First-principles data

Formula, Symmetry, System, Functional, Remark, Result
reaction 5 Al(CH3CH(CH2)CH3)3(g) + NiCp2(g) → NiAl3(s) + 2 Al(CH3CH(CH2)CH3)2Cp(g) + 11 CH3C(CH2)CH3(g) + 11/2 H2(g), -, -, rev-vdW-DF2, "this method missed its lab check, putting depositions too far uphill", "ZPE-uncorrected reaction energy (electronic energies only) 4.42 eV; reaction free energy ΔG(T = 200 °C, p_i = 1 bar for each gas) -5.88 eV; reaction free energy ΔG(T = 300 °C, p_i = 1 bar for each gas) -7.71 eV; reaction free energy ΔG(T = 400 °C, p_i = 1 bar for each gas) -9.54 eV"
single oxygen vacancy near the interface between (100)-oriented orthorhombic HfO2 and the amorphous SiO2 beneath it, -, "1.9 Å into the amorphous SiO2 from interface 1, total charge 0, reaction: Si-Si + H2O → Si-OH + H-Si", HISS, one path at one site in one model; the bonds that change differ from those named; not checked against measurements, initial-state energy relative to the isolated neutral site and gas-phase H2O -0.62 eV; relative energy of the transition state (zero: separated neutral site and H2O gas molecule) 1.75 eV; ΔE_FS vs. neutral site + H2O(g) -0.21 eV
"SiH2I2* → SiHI2* + H* on Co-precovered, Si-terminated CoSi2(111) (5.4 Co/nm²)", -, 1.12 nm² cell, rev-vdW-DF2, this method missed its lab check on clean surfaces' barriers; an adsorbed state may be short-lived; it may split as it lands; no saddle was found on the path, ΔE_max of the proposed path vs. adsorbed reactant 0.02 eV
amorphous GaZnO_x (Ga/Zn = 2/1), -, "O atom (bonded to 2 Ga and 1 Zn; to 2 Ga without the defect; 2.78 Å from the defect) at an O vacancy holding two H (charge 0; as two H on metals; the missing O was bonded to 2 Ga and 1 Zn; nearest metals Ga at 2.0 Å, Zn at 2.0 Å, Ga at 2.3 Å, Ga at 3.2 Å and Ga at 3.2 Å)", LAK on r2SCAN geometries, such values missed their lab check; a learned potential made the glass, nuclear quadrupole coupling constant C_Q of ¹⁷O 5.14 MHz
β-Si3N4(10-10) with 4.5 NH2 and 4.5 NH per nm², -, "band of the antisymmetric C-H stretch of CH3 bonded to Si (6 modes per cell) at the reacting site after the step N-H* + SiMe3(NMe2) → N-SiMe3* + HNMe2, 1.3 nm² cell", rev-vdW-DF2, the product may have lower forms, mean bond length ⟨r⟩ of the stretching bonds 1.103 angstrom
amorphous In-Ga-Zn oxide (In:Ga:Zn = 2:1:3), -, "O atom (bonded to 2 In, 1 Ga and 1 Zn; 3.54 Å from the defect) at interstitial H (charge -1; as H on metal; nearest metals Zn at 1.7 Å, In at 1.9 Å, Zn at 2.9 Å, Zn at 3.4 Å and Ga at 3.5 Å)", HSE06 on r2SCAN geometries, such values missed their lab check; a learned potential made the glass; usually not the lowest form at this charge; includes a lasting rearrangement of the glass, nuclear quadrupole coupling constant C_Q of ¹⁷O -1.59 MHz
bare rutile GeO2(110), -, "ordered monolayer of the carboxylic acid C7H6O2 (R-COOH → RCOO* + H*, R = phenyl, H* on a surface anion), 3.74 molecules per nm², 2 per cell", optB88-vdW on rev-vdW-DF2 geometries, not checked against measurements; sensitive to the slab's thickness, energy of reaction per attached molecule starting from the unfunctionalised substrate and the gas (negative if downhill) -2.35 eV
monoclinic HfO2, P21/c, "N on O's site next to interstitial Cu, charge -1, spin 1/2, on the O site with 4 Hf at a mean 2.20 Å, about C1 symmetry, nucleus: Cu with 3 O at 1.97 to 2.24 Å, 1 N at 2.11 Å and 6 Hf at 2.63 to 2.82 Å, part of the defect and with the most spin", HSE06, transition-metal guests' couplings missed their lab check; this charge is never the stable one, Fermi contact contribution to the ⁶³Cu hyperfine coupling 1669 MHz; dipolar ⁶³Cu hyperfine coupling A_dip (A∥ = A_iso + 2A_dip) 47.4 MHz
bare Ta(110), -, "Cl atom (in ClSi; bonded to Si) of reacted SiCl4 (split into ClSi (on Ta) and 3 × Cl (on Ta)), coverage 0.81 per nm²", r2SCAN+rVV10, other products may be lower, length of the Cl–Si bond 2.07 angstrom; z coordinate relative to the highest non-hydrogen atom of the slab without adsorbate 3.9 angstrom
H_O in a-SnZnO (Sn:Zn = 1:2), -, -, HSE06, "a learned potential made the glass; not checked against measurements; the RPA puts such levels lower in energy; some of its traps are shallow in r2SCAN, and may ionise in a larger cell", "spread (1σ) of the +1/-1 defect transition level over sites 0.35 eV; σ[ε(+1/-1)] over sites, any downhill hops included for each charge state 0.31 eV"
bare Al(111) substrate, -, "ordered monolayer of the amine C18H39N (R-NH2 → RNH2*, R = octadecyl)", rev-vdW-DF2, "not checked against measurements; a thicker slab binds a little more weakly; a small difference, which magnifies errors", reaction energy per additional molecule as coverage goes from 3.63 to 4.15 nm⁻² (negative if favourable) -1.7 eV; reaction energy per additional molecule as coverage goes from 4.15 to 4.84 nm⁻² (negative if favourable) -1.4 eV
dissociation of adsorbed Al(CH3)2Cl into adsorbed Al(CH3)Cl and CH3 on the Al/Rh-terminated RhAl(110) surface bearing 3.0 PF3 per nm², -, 1.01 nm² cell, harmonic transition-state theory on rev-vdW-DF2, "this method missed its lab check on clean surfaces' barriers; may be too fast, as any rise to the separated fragments isn't counted", "lg(k_fwd/s⁻¹) at 200 °C 12.4; lg(k_fwd/s⁻¹) at 300 °C 12.5; lg(k_fwd/s⁻¹) at 400 °C 12.5; log10(reaction probability per collision from the gas) at 300 °C, site blocking by the layer ignored 0.0"
adsorbate-free Mo(110), -, "surface Mo atom (bonded to 10 Mo, and to O of the adsorbate; 0.1 Å above the adsorbate-free surface's top heavy atom) beside reacted WOCl4 (split into Cl3OW (on Mo) and Cl (on Mo)), coverage 0.89 per nm²", r2SCAN+rVV10, other products may be lower, shortest Mo–Mo bond 2.58 angstrom; d_max(Mo–Mo) 3.22 angstrom; distance from surface Mo to the bonded O atom of the adsorbate 2.01 angstrom
complex of one oxygen vacancy and 2 hydrogen atoms near the interface of orthorhombic-phase Hf0.5Zr0.5O2(100) on amorphous SiO2, -, 1.8 Å into the orthorhombic Hf0.5Zr0.5O2 from interface 1, r²SCAN, one site in one model; shallow levels aren't counted; the passivant doesn't stay bonded at the defect; the defect moves or rebonds away from this site, preferred charge state with E_F at the top of the valence band of orthorhombic Hf0.5Zr0.5O2 4 e; favored charge state at E_F = E_C of orthorhombic Hf0.5Zr0.5O2 -2 e
gas-phase reaction MoI4 + N2H4 → Mo(NH2NH)I3 + HI, -, -, transition-state theory with Eckart tunneling on PW6B95-D3(BJ)//ωB97X-D3(BJ), the same calculation in ωB97M-V missed its lab check on rates, log10(k_∞/cm³ molecule⁻¹ s⁻¹) at 100 °C -14.1; log10(k_∞/cm³ molecule⁻¹ s⁻¹) at 200 °C -14.1; log10(k_∞/cm³ molecule⁻¹ s⁻¹) at 300 °C -14.0; log10(k_∞/cm³ molecule⁻¹ s⁻¹) at 400 °C -13.9
the aqueous cleavage of the Si-O bond of Si(OH)3-OAl(OH)3⁻ (a cluster model of a silicate of Al) by HF with H3O⁺, -, "3 further explicit waters, etchant at 1 mol/L, its parts already together, associative path", r2SCAN-D4/SMD//B3LYP-D4, "this method missed its lab check; the change with temperature is unreliable; the metal has fewer neighbors than in many solids, so may react far more easily than its film; the metal may hold too few waters; forms with a further bridge, which can be much lower, were left out", log10 of the pseudo-first-order Eyring rate constant per bond in s⁻¹ at 80 °C and 1 mol/L preassociated etchant 6.1
bare C54-TiSi2(001), -, "Cl atom (bonded to P; one of 3 alike) of intact adsorbed PCl3, coverage 0.64 per nm²", PBEsol ΔSCF on r2SCAN+rVV10 geometries, "not checked against measurements; the thin slab distorts; the surface is metastable, as it has a lower form; at best metastable, as a reacted form is lower", ΔBE(Cl 2p3/2) vs. Cl bonded to P in PCl3(g) (adsorbate-free surface work function Φ added) -3.29 eV
amorphous indium gallium zinc oxide with an atomic ratio of In:Ga:Zn = 5:1:3, -, "Zn atom (bonded to 5 O; 3.01 Å from the defect) at interstitial H (charge +1; as a hydroxyl; nearest metals Ga at 2.3 Å, In at 2.5 Å, Ga at 2.8 Å, In at 2.9 Å and Zn at 3.0 Å)", LAK on r2SCAN geometries, such values missed their lab check; a learned potential made the glass; includes a lasting rearrangement of the glass, ⁶⁷Zn C_Q 12.4 MHz
gaseous PbS2, -, name: lead disulfide, binary-encounter-Bethe (BEB) theory on Hartree-Fock orbitals with an ωB97M-V threshold, "this method missed its lab check; too low, as an outer core shell is left out", total electron ionization (EI) cross-section maximum 11.6 Å²
adsorbate-free Rh(111), -, "C atom (bonded to H and 2 C, and to Rh of the surface; one of 4 alike) of intact adsorbed benzotriazole, coverage 1.01 per nm²", r2SCAN ΔSCF on r2SCAN+rVV10 geometries, not checked against measurements, "core-level C 1s binding-energy shift (relative to C bonded to H and 2 C in gaseous benzotriazole, a mean over 4 such atoms, after adding the adsorbate-free surface's work function) -1.14 eV; initial-state part of the C 1s shift (relative to C bonded to H and 2 C in gaseous benzotriazole, a mean over 4 such atoms, after adding the adsorbate-free surface's work function) 1.58 eV; final-state (screening) part of the C 1s shift (relative to C bonded to H and 2 C in gaseous benzotriazole, a mean over 4 such atoms, after adding the adsorbate-free surface's work function) -2.72 eV"
amorphous GaZnO_x (Ga/Zn = 5/1), -, "Ga atom (bonded to 4 O; to 5 O without the defect; 3.11 Å from the defect) at interstitial H (charge -1; as a hydroxyl; nearest metals Ga at 2.4 Å, Ga at 2.5 Å, Ga at 2.6 Å, Ga at 3.1 Å and Ga at 3.2 Å)", HSE06 on r2SCAN geometries, "such values missed their lab check; a learned potential made the glass; metals trap two of the electrons; includes a lasting rearrangement of the glass; the sign means little, as η is near 1", ⁷¹Ga quadrupole coupling C_Q (eQV_zz/h) 23.7 MHz
the aqueous cleavage of the Si-O bond of Si(OH)3-OAl(OH)3⁻ (a cluster model of a silicate of Al) by OH⁻, -, "3 further explicit waters, etchant at 1 mol/L, associative path", ωB97M-V/C-PCM//B3LYP-D4, "this method missed its lab check; continuum solvation is poor at so high a charge; includes the metal's uptake of water; the metal may hold too few waters; forms with a further bridge, which can be much lower, were left out", "second-intermediate free energy referenced to the free reactants (adduct, 25 °C) 53.3 kJ/mol; free energy of the third transition state (Si-O bond breaking) with respect to the isolated reactants at 25 °C 65.4 kJ/mol"
bare GaAs(001)-β2(2×4), -, "reaction AsH2C(CH3)3(g) → AsHC(CH3)3* + H* (dissociative adsorption) at the two atoms of one dimer (bare As and bare As), the dimer is a top one, 2.55 nm² cell", transition-state theory on r2SCAN+rVV10, this method missed its lab check on barriers; a higher saddle may lie on the way; the adsorbed state is at another site, "base-10 logarithm of the rate constant (s⁻¹) at 400 °C, with the adsorbed state as the initial state -6.8; base-10 logarithm of the rate constant (s⁻¹) at 550 °C, with the adsorbed state as the initial state -3.1; base-10 logarithm of the rate constant (s⁻¹) at 700 °C, with the adsorbed state as the initial state -0.5"
substitutional F at the O site in a-InGaZnO with In:Ga:Zn = 5:1:6, -, "at an O site originally bonded to Zn at 2.02 Å, Zn at 2.03 Å, In at 2.17 Å, In at 2.19 Å", DD-PBE0, a learned potential made the glass; not checked against measurements; one site in one model, "Fermi level, counted upwards from the conduction band minimum, at which the ion takes two electrons and parts into a neutral O vacancy and a distant ion (charge +1) 0.63 eV"
monoclinic gallia, -, "complex of a Fe dopant on a Ga site and an Al dopant on a Ga site, charge 0, spin 5/2, on the Ga site with 6 O at a mean 2.00 Å and the Ga site with 6 O at a mean 2.00 Å, about C1 symmetry", PBEsol on HSE06 geometries, -, sum of Al atomic spin populations 0.00 electrons; sum of Fe atomic spin populations 4.06 electrons; sum of Ga atomic spin populations 0.06 electrons; sum of O atomic spin populations 0.88 electrons
transition state 3 of OH⁻/N(CH3)4⁺ attack on the Si-N bond of the SiCN model cluster Si(CH2SiH3)(OH)2-NHSiH3 in water, -, "3 further explicit waters, etchant at 1 mol/L, its parts already together, associative path; at this point: Si-N breaks", B3LYP-D4/C-PCM, -, length of the Si–N bond to the leaving group 2.459 angstrom; magnitude of the imaginary wavenumber 134 1/cm
intermediate in the aqueous cleavage of the Hf-N bond of HfF3-NHHf(OH)3 (a cluster model of the oxidised surface of a nitride of Hf) by HF, -, "3 further explicit waters, etchant at 1 mol/L, a path on which the metal first binds the new group; at this point: with the bond whole and a new group other than water on the metal", B3LYP-D4/C-PCM, -, "length of the Hf–N bond to the leaving group 2.295 angstrom; new-bond length d(Hf–O) 2.242 angstrom; ∠(new bond, bond to LG) 90 deg"
trigonal Ni-Al compound Ni2Al3, No. 164, "F_i migration, in the fastest direction, within the (001) plane, under 1 bar of F2, as if the solution stayed dilute and no compound formed", PBEsol + harmonic transition-state theory on rescaled r2SCAN geometries and vibrations, "not checked against measurements; the barrier within one plane is at rougher settings; one saddle of the network is mostly a move of host atoms, with an assumed prefactor; one hop wasn't confirmed by a DFT saddle, so a barrier may be higher; reaching this path from the most stable site may cost more; beyond the dilute limit, so only a formal value", log₁₀[Φ/(atoms m⁻¹ s⁻¹)] at 100 °C 37.9; log₁₀[Φ/(atoms m⁻¹ s⁻¹)] at 400 °C 29.0; log₁₀[Φ/(atoms m⁻¹ s⁻¹)] at 800 °C 25.0
gaseous PMe2(SiMe3), -, name: dimethyl(trimethylsilyl)phosphine, binary-encounter-Bethe (BEB) theory on Hartree-Fock orbitals with an ωB97M-V threshold, this method missed its lab check, total electron ionization (EI) cross-section maximum 21.7 Å²
zircon (ZrSiO4), -, "complex of a P dopant on a Si site and an Al dopant on a Si site, charge +1, spin 1/2, about Cs symmetry, nucleus: Zr with 8 O at 2.12 to 2.34 Å, 2.34 Å from the atom with the most spin", HSE06, the isotropic part is numerically unsure by about 3 MHz; the isotropic part lacks core polarization, a_iso(⁹¹Zr) 7.43 MHz
CH3CH(CH3)OH* → CH3CH(CH2)OH* + H* on Ru(0001) precovered with 11.8 F/nm², -, 1.02 nm² cell, rev-vdW-DF2, "this method missed its lab check on clean surfaces' barriers; the barrier may be too high, as the path starts above the reactants' lowest state", "E_TS − E_IS, with the adsorbed reactant as initial state 1.44 eV; change in apparent activation energy relative to the clean surface, both measured from the gas phase 0.20 eV"
ZnTe (F-43m) at 6.25% Na occupancy of the Zn site (1.1×10²¹ Na atoms per cm³), -, "periodic array of neutral dopants, at the undoped r2SCAN+rVV10 lattice, no spin-orbit coupling", LAK on r2SCAN geometries, not checked against measurements, "dopant scattering strength for holes 0.23 eV from the band edge at scattering vector 0.73 Å⁻¹, as rms matrix element times cell volume 64 eV Å³"